Simulation summary

formula & space group & method & result \\
\hline
Hg4CdS5 & P3m1 & r²SCAN+rVV10 & Hg 5d orbital occupancy per atom 10; centroid of the occupied Hg 5d PDOS (E_VBM = 0) -6.49 eV; Cd 4d orbital occupancy per atom 10; centroid of the occupied Cd 4d PDOS (E_VBM = 0) -8.09 eV; S 3p orbital occupancy per atom 5.1; centroid of the occupied S 3p PDOS (E_VBM = 0) -2.71 eV \\
Ca2Pd6Sb & C2/m & DFT (r2SCAN) & Pd 4d orbital occupancy per atom 9.5; Pd 4d-band center vs. EF (occupied states) -2.83 eV; Sb 5s orbital occupancy per atom 1.6; Sb 5s-band center vs. EF (occupied states) -10.47 eV; Sb 5p orbital occupancy per atom 3.4; Sb 5p-band center vs. EF (occupied states) -4.37 eV \\
DyAgSi & P-62m & DFT (r2SCAN) & Dy 5d orbital occupancy per atom 2.2; Dy 5d-band center vs. EF (occupied states) -2.62 eV; Ag 4d orbital occupancy per atom 9.7; Ag 4d-band center vs. EF (occupied states) -5.35 eV; Si 3p orbital occupancy per atom 3.3; Si 3p-band center vs. EF (occupied states) -2.53 eV \\
AgScTe2 & R3m & r²SCAN+rVV10 & Te 5p orbital occupancy per atom 4.7; centroid of the occupied Te 5p PDOS (E_VBM = 0) -2.84 eV \\
BaAl2(CO3)2(OH)4·3H2O & P-1 & r²SCAN+rVV10 & Ba 5p orbital occupancy per atom 6.0; centroid of the occupied Ba 5p PDOS (E_VBM = 0) -9.87 eV; Al 3p orbital occupancy per atom 0.7; centroid of the occupied Al 3p PDOS (E_VBM = 0) -4.83 eV; H 1s orbital occupancy per atom 0.4; centroid of the occupied H 1s PDOS (E_VBM = 0) -6.33 eV \\
Gd3AlVS7 & P63 & DFT (r2SCAN) & S 3p orbital occupancy per atom 4.7; centroid of the occupied S 3p PDOS (E_VBM = 0) -3.40 eV \\
C8H6O6Pb & P-1 & r²SCAN+rVV10 & Pb 6s orbital occupancy per atom 1.9; centroid of the occupied Pb 6s PDOS (E_VBM = 0) -5.46 eV; Pb 6p orbital occupancy per atom 0.9; centroid of the occupied Pb 6p PDOS (E_VBM = 0) -3.60 eV; H 1s orbital occupancy per atom 0.5; centroid of the occupied H 1s PDOS (E_VBM = 0) -6.59 eV \\
LaY5Al6 & Immm & DFT (r2SCAN) & Al 3p orbital occupancy per atom 2.1; Al 3p-band center vs. EF (occupied states) -2.14 eV \\
Ag2SiO3 (silver metasilicate) & P212121 & DFT (r2SCAN) & Ag 4d orbital occupancy per atom 9.8; centroid of the occupied Ag 4d PDOS (E_VBM = 0) -2.39 eV; Si 3p orbital occupancy per atom 0.9; centroid of the occupied Si 3p PDOS (E_VBM = 0) -5.83 eV; O 2p orbital occupancy per atom 5.2; centroid of the occupied O 2p PDOS (E_VBM = 0) -4.17 eV \\
ZnUSbO6 & P-31c & r²SCAN+U & Sb 5s orbital occupancy per atom 0.7; centroid of the occupied Sb 5s PDOS (E_VBM = 0) -8.35 eV; Sb 5p orbital occupancy per atom 1.0; centroid of the occupied Sb 5p PDOS (E_VBM = 0) -5.16 eV; O 2p orbital occupancy per atom 4.9; centroid of the occupied O 2p PDOS (E_VBM = 0) -2.87 eV \\
C17H19IN2O & P-1 & r²SCAN+rVV10 & N 2p orbital occupancy per atom 3.1; centroid of the occupied N 2p PDOS (E_VBM = 0) -4.64 eV; I 5p orbital occupancy per atom 4.9; centroid of the occupied I 5p PDOS (E_VBM = 0) -2.28 eV \\
FeIr5 & Cm & DFT (r2SCAN) & Fe 3d orbital occupancy per atom 6.5; Fe 3d-band center vs. EF (occupied states) -3.48 eV; Ir 5d orbital occupancy per atom 7.9; Ir 5d-band center vs. EF (occupied states) -3.94 eV \\
NaTlB2Cl8 & R-3 & r²SCAN+rVV10 & Tl 6s orbital occupancy per atom 2.0; centroid of the occupied Tl 6s PDOS (E_VBM = 0) -2.20 eV; Tl 6p orbital occupancy per atom 0.7; B 2p orbital occupancy per atom 2.1; Cl 3p orbital occupancy per atom 5.3; centroid of the occupied Cl 3p PDOS (E_VBM = 0) -1.70 eV \\
Sr2CuCrO3S & P4/nmm & DFT (r2SCAN) & Cu 3d orbital occupancy per atom 9.8; centroid of the occupied Cu 3d PDOS (E_VBM = 0) -2.18 eV; Cr 3d orbital occupancy per atom 4.2; centroid of the occupied Cr 3d PDOS (E_VBM = 0) -2.36 eV; O 2p orbital occupancy per atom 5.2; centroid of the occupied O 2p PDOS (E_VBM = 0) -3.53 eV \\
YPd2Zn & Pmmn & DFT (r2SCAN) & Y 4d orbital occupancy per atom 2.1; Y 4d-band center vs. EF (occupied states) -2.63 eV; Pd 4d orbital occupancy per atom 9.4; Pd 4d-band center vs. EF (occupied states) -3.30 eV; Zn 3d orbital occupancy per atom 10; Zn 3d-band center vs. EF (occupied states) -7.46 eV \\
Ag3MnSc3S8 & R-3m & DFT (r2SCAN) & Ag 4d orbital occupancy per atom 9.9; centroid of the occupied Ag 4d PDOS (E_VBM = 0) -2.88 eV; Mn 3d orbital occupancy per atom 5.2; centroid of the occupied Mn 3d PDOS (E_VBM = 0) -3.61 eV; Sc 3d orbital occupancy per atom 1.6; S 3p orbital occupancy per atom 4.8 \\
beta-lithium aluminum hydride & - & r²SCAN+rVV10 & Al 3p orbital occupancy per atom 1.8; centroid of the occupied Al 3p PDOS (E_VBM = 0) -2.68 eV; H 1s orbital occupancy per atom 1.3; centroid of the occupied H 1s PDOS (E_VBM = 0) -2.30 eV \\
wolframite-type MnMoO4 & P2/c & r²SCAN+U & Mn 3d orbital occupancy per atom 5.1; centroid of the occupied Mn 3d PDOS (E_VBM = 0) -2.30 eV; Mo 4d orbital occupancy per atom 3.3; centroid of the occupied Mo 4d PDOS (E_VBM = 0) -5.17 eV; O 2p orbital occupancy per atom 4.9; centroid of the occupied O 2p PDOS (E_VBM = 0) -3.68 eV \\
GdBiF6 & Amm2 & DFT (r2SCAN) & Bi 6p orbital occupancy per atom 0.9; centroid of the occupied Bi 6p PDOS (E_VBM = 0) -3.92 eV; F 2p orbital occupancy per atom 5.6; centroid of the occupied F 2p PDOS (E_VBM = 0) -2.38 eV \\
Mg3PN & R-3c & DFT (r2SCAN) & P 3p orbital occupancy per atom 5.0; centroid of the occupied P 3p PDOS (E_VBM = 0) -2.11 eV; N 2p orbital occupancy per atom 5.1; centroid of the occupied N 2p PDOS (E_VBM = 0) -2.85 eV \\
LaCu3Ga2 & Cmmm & DFT (r2SCAN) & Ga 4s orbital occupancy per atom 1.2; Ga 4s-band center vs. EF (occupied states) -6.73 eV; Ga 4p orbital occupancy per atom 2.5; Ga 4p-band center vs. EF (occupied states) -3.19 eV \\
ScNiIrSi2 & I-4m2 & DFT (r2SCAN) & Sc 3d orbital occupancy per atom 1.9; Sc 3d-band center vs. EF (occupied states) -2.40 eV; Ni 3d orbital occupancy per atom 8.9; Ni 3d-band center vs. EF (occupied states) -2.66 eV; Ir 5d orbital occupancy per atom 8.2; Ir 5d-band center vs. EF (occupied states) -3.98 eV \\
BaCaGeSe4 & P21/m & r²SCAN+rVV10 & Ba 5p orbital occupancy per atom 6.0; centroid of the occupied Ba 5p PDOS (E_VBM = 0) -12.87 eV; Ge 4s orbital occupancy per atom 1.2; centroid of the occupied Ge 4s PDOS (E_VBM = 0) -9.77 eV; Ge 4p orbital occupancy per atom 2.3; Se 4p orbital occupancy per atom 4.9 \\
RbLaMgBr6 & P-31c & r²SCAN+rVV10 & Rb 4p orbital occupancy per atom 6.0; centroid of the occupied Rb 4p PDOS (E_VBM = 0) -8.69 eV; La 5d orbital occupancy per atom 1.6; La 4f orbital occupancy per atom 0.2; centroid of the occupied La 4f PDOS (E_VBM = 0) -0.48 eV; Br 4p orbital occupancy per atom 5.6 \\